Computed values

one-shot HSE06 on r2SCAN+rVV10 orbitals and geometries predicts that an unsupported 2-cation-layer HfO2 (211) slab cleaved from the antipolar Pbca phase (indexed on a 10.0 × 5.2 × 5.0 Å cell, bare) (remark: not checked against measurements; the k-mesh can miss a band edge) has an energy from the valence band maximum to the vacuum level (average of both surfaces) of 7.67 eV, a mean electron affinity of the two faces of 2.15 eV and a computed energy band gap (counting any surface states) of 5.52 eV.